DFT results

We ran evGW0@r2SCAN on tetragonal ordered CuIn0.5Ga0.5Se2 in I-4 and found that its calculated smallest valence-to-conduction band gap at the same k-point is 0.530 eV.
When rhombohedral Te2Se in R3m (-1.2% (0001) biaxial strain) is calculated with GW (G0W0@HSE06), the calculated smallest valence-to-conduction band gap at the same k-point is 1.077 eV.
When zinc telluride (ZnTe) (+0.75% (111) biaxial strain) is calculated with DFT-LDA, the calculated smallest valence-to-conduction band gap at the same k-point is 1.226 eV. Experiment gives unstrained ZnTe (F-43m) a band gap of 2.26 eV (bulk).
When tetragonal K2BiO3F in I4mm (keeping the K2NbO3F lattice) is calculated with DFT (PBEsol), the calculated smallest valence-to-conduction band gap at the same k-point is 0.801 eV.
When orthorhombic ZnSiSb2 in Pna21 is calculated with DFT (PBEsol), the calculated smallest valence-to-conduction band gap at the same k-point is 0.361 eV.
We ran HSE06+D3 on trigonal ZrAs2O6F2 in P-3m1 (at a pressure of 8 GPa) and found that its calculated smallest valence-to-conduction band gap at the same k-point is 5.675 eV.
We ran HSE06 hybrid DFT on rhombohedral ordered Sc0.5In0.25Al0.25N in R3m (+2.25% (0001) biaxial strain) and found that its calculated smallest valence-to-conduction band gap at the same k-point is 2.944 eV.
When cubic MgScIrPb in F-43m (keeping the MgScIrSn lattice) is calculated with rSCAN, the calculated smallest valence-to-conduction band gap at the same k-point is 0.768 eV.
When cubic HfAuIn in F-43m is calculated with rSCAN, the calculated smallest valence-to-conduction band gap at the same k-point is 1.000 eV.
When monoclinic Sr3Al2As4 in C2/c (at a pressure of 0.5 GPa) is calculated with DFT-LDA, the calculated smallest valence-to-conduction band gap at the same k-point is 1.083 eV.
We ran M06-SX on PdO2 in P63mc (+0.5% biaxial strain in the (0001) plane) and found that its calculated smallest valence-to-conduction band gap at the same k-point is 3.408 eV.
When tetragonal ordered Cd0.8Zn0.2S in I-4m2 is calculated with HSE06 hybrid DFT, the calculated smallest valence-to-conduction band gap at the same k-point is 2.233 eV.